DFT results

Formula, Case, Method, Remark, "Ga 1s binding energy shift in the initial-state approximation, relative to the Ga mean in the pristine film [eV]", Change in the atom's initial-state Ga 1s binding energy on introducing the defect [eV]
amorphous InGaZnO4 of low density (5.24 g/cm³), "Ga atom (bonded to 4 O; 3.58 Å from the defect) at interstitial H (charge +1; as a hydroxyl; nearest metals Ga at 2.5 Å, Zn at 2.7 Å, In at 2.9 Å, Ga at 3.0 Å and In at 3.0 Å)", r2SCAN meta-GGA, "not checked against measurements; a learned potential made the glass; without the cell's charged background, about 0.2 eV higher per unit of positive charge; with the core hole its sign may differ", -0.03, 0.06